[PET-OMAD-S (machine-learned potential)] ordered Ta₀.₅Nb₀.₅N (No. 6): volume = 10.7 Å³ per atom